DFT results

With rev-vdW-DF2, we obtain for atomic I adsorbed on Ni-terminated δ-Ni₂Si(100) (axes b < a < c) precovered with 15.3 Si per nm² (1.05 nm² cell) a minimum adsorbate–surface I–Si distance of 2.57 Å.